Compound  Space group  Case  Theory  Remark  Result
InAlSe3  Cmc21  +3% biaxial strain in the (010) plane  HLE17  -  theoretical direct band gap 1.312 eV
trigonal Se6SnTe4Zr4  P3m1  -  r2SCAN+rVV10  -  crystal density 5.773 g cm⁻³; mean nearest-neighbour (NN) spacing 2.758 Å; unit cell dimension a 3.886 Å; cell length c 32.29 Å; mean Zr-site bond distance (CN = 6) 2.779 Å
NbV4Ni  F-43m  -  r2SCAN  -  near-Fermi-level density of states (DOS, window half-width ≈ 0.2 eV) 1.360 states/eV per atom
tetragonal Al4CeGe2Ir  P4/mmm  -  PBEsol  doubtful: the average over energy may be far from the value at the Fermi level itself, and can even change the other way  near-Fermi-level density of states (DOS, window half-width ≈ 0.2 eV) 1.136 states/eV per atom
orthorhombic CoGe2NiTi2  Pmc21  constrained to the Ti2CoIrGe2 lattice  mBEEF  -  near-Fermi-level density of states (DOS, window half-width ≈ 0.4 eV) 0.719 states/eV per atom
orthorhombic La3MgN  Pmmm  -  r2SCAN+rVV10  doubtful: it includes the strain energy of another functional's geometry  formation enthalpy -0.70 eV/atom
RbPH  P1  -  r2SCAN  -  V/N 28.7 Å³/atom
KLaZrSnO6  I-4  -  PBEsol  -  V/N 13.5 Å³/atom
Ru2Ni3Al3Si2  Amm2  +2% biaxial strain in the (001) plane  PBEsol  -  V/N 12.2 Å³/atom
rhombohedral As4Ga3In5N4  R3m  -  LDA  -  near-Fermi-level density of states (DOS, window half-width ≈ 0.4 eV) 0.100 states/eV per atom
tetragonal GeBr4 (tetrabromogermane)  I-42m  pressure: 6 GPa  M11  -  theoretical direct band gap 8.230 eV
orthorhombic ordered PbS0.75Se0.25  Amm2  -  r2SCAN+rVV10  -  formation enthalpy -0.68 eV/atom